DFT results

When In_5 on bare Ge(100)-p(2×2) featuring buckled surface dimers, no passivation (lowest heaped or upright form) is calculated with r2SCAN+rVV10, the shortest In-In distance in the cluster is 2.87 angstrom, the nearest-neighbour distance to surface Ge is 2.70 angstrom, the net atomic charge summed over the cluster, Bader method is 1.45 e, the total Hirshfeld spin moment of the cluster is 0.3 μ_B and the E_adh, frozen free-cluster reference (positive = bound) is 9.07 eV.